Simulation summary

With r²SCAN, we obtain for MnCoGa2 (#14) a formation energy of -0.20 eV/atom.